Simulation summary

r2SCAN+rVV10 run on gallium-doped ZrO₂ in the polar Pca2_1 phase, Ga on 6.25% of cation sites with compensating V_O on 1.56% of O sites, (111) film at +2% biaxial strain, one quasi-random Zr30Ga2O63 cell, uniform polarization reversal with oxygen crossing the cation planes, through Pbcm finished: volume per cation site (at the transition state) = 34.10 Å³, calculated band gap (at the transition state) = 3.89 eV
rev-vdW-DF2 run on Ir(CH₂CHCH₂)₂* → Ir(CH₂CHCH₂)* + CH₂CHCH₂* on Ir(100) (remark: this method missed its lab check; close to its periodic image, so may depend on the cell's size; an earlier saddle may be higher) finished: activation barrier from the adsorbed reactant = 0.26 eV
LAK on r2SCAN geometries run on amorphous-phase Ga₂O₃, Ga atom (bonded to 4 O; 3.05 Å from the defect) at an O vacancy holding one H (charge -1; as H on metal; the missing O was bonded to 3 Ga; nearest metals Ga at 1.9 Å, Ga at 2.0 Å, Ga at 2.2 Å, Ga at 3.0 Å and Ga at 3.2 Å) (remark: such values missed their lab check; a learned potential made the glass; metals trap two of the electrons) finished: quadrupole coupling C_Q of ⁷¹Ga = -19.8 MHz
r2SCAN+rVV10 run on hydroxylated alpha-Al₂O₃ (0001) carrying 15.3 × 10¹⁴ bridging OH/cm², band of the antisymmetric C-H stretch of CH3 bonded to Si (6 modes per cell) at the reacting site before the step O-SiMe3* + AlMe3 → O-AlMe2* + SiMe4 (earlier: SiMe3(NMe2) binds at O-H and loses NMe2 as HNMe2), 1.4 nm² cell (remark: not checked against measurements) finished: infrared intensity (per cell, field normal to the surface) = 32 km/mol
G0W0@ωB97X-D3(BJ)//ωB97X-D3(BJ) run on gaseous GeI3, name: triiodogermyl radical (remark: not checked against measurements) finished: binding energy of occupied level 13 (counted from the highest, with levels of like energy grouped) = 22.2 eV
HSE06 run on 4H-CSi, fluorine in an interstitial position next to a vanadium atom occupying a silicon lattice site, 4H polytype, charge -2, spin 1, on the hexagonal site of Si, about Cs symmetry, nucleus: Si with 1 F at 1.86 Å and 4 C at 1.88 to 1.95 Å, 3.08 Å from the atom with the most spin, mean of 2 alike (remark: the isotropic part lacks core polarization) finished: principal ²⁹Si hyperfine value (smallest in size) = -14.6 MHz, principal ²⁹Si hyperfine value (middle in size) = -14.9 MHz, principal ²⁹Si hyperfine value (largest in size) = -18.1 MHz
binary-encounter-Bethe (BEB) theory on G0W0 levels//ωB97X-D3(BJ) run on gaseous CoCp(CO)(NMe3), name: carbonyl(cyclopentadienyl)(trimethylamine)cobalt (remark: not checked against measurements; a ground state's spin is unsure) finished: electron-impact ionization rate coefficient (Maxwellian electrons, kT = 2 eV) = 1.6e-15 m³/s, electron-impact ionization rate coefficient (Maxwellian electrons, kT = 3 eV) = 8.9e-15 m³/s, electron-impact ionization rate coefficient (Maxwellian electrons, kT = 5 eV) = 4.6e-14 m³/s, electron-impact ionization rate coefficient (Maxwellian electrons, kT = 10 eV) = 2.2e-13 m³/s
HSE06 run on Si on In's site near the interface of amorphous HfO2 on amorphous In3GaZn2O8, 0.4 Å into the amorphous In3GaZn2O8 from interface 2, at a site bonded to 6 O, Fermi level at the VBM of amorphous In3GaZn2O8, against Si and tetragonal In (remark: one site in one model; includes a wider rearrangement of the stack; not converged with the cell's size; a hybrid's energy for a metal is a doubtful reference; not checked against measurements) finished: formation energy (charge +1) = -5.38 eV
r²SCAN run on Mo3Si [Pm-3n], Be migration by the vacancy mechanism, on Mo's site, paired with a vacancy of Mo (remark: this method missed its lab check; an upper bound) finished: activation energy of diffusion at a fixed vacancy concentration = 1.46 eV
RPBE on r2SCAN geometries run on MoC [P-6m2], Os on Mo's site, rich limits set by the pure elements or spontaneous vacancies, ignoring other compounds (remark: not checked against measurements) finished: solution energy (Mo-rich, Os from bulk Os) = 0.81 eV, solution energy (C-rich, Os from bulk Os) = 0.44 eV
HSE06 run on ordered Hf₀.₅Zr₀.₅O₂ [Pc, #7], V_O-W_Hf associate, polar orthorhombic phase, Hf and Zr in alternate (001) planes, charge +1, spin 1/2, on the O site with 2 Hf and 2 Zr at a mean 2.19 Å, about C1 symmetry, nucleus: O with 1 W at 1.94 Å, 1 Hf at 2.19 Å and 1 Zr at 2.21 Å, 1.94 Å from the atom with the most spin finished: isotropic ¹⁷O hyperfine coupling a = -0.16 MHz, axial ¹⁷O hyperfine coupling b (A∥ = a + 2b) = -7.44 MHz, quadrupole coupling eQVzz/h of ¹⁷O = 3.07 MHz, field-gradient asymmetry η = 0.38, net spin on the atom (in its Voronoi cell) = 0.052 electrons, net p spin on the atom (in its PAW sphere) = 0.017 electrons
r²SCAN run on Al₂Pt [Fm-3m, #225], Ag_Al center finished: Bader charge of Ag = -0.12 e, magnetic moment of Ag = 0 μB, relaxation volume = 3.8 Å³, shortest Ag-Pt distance = 2.68 Å, shortest Ag-Al distance = 2.94 Å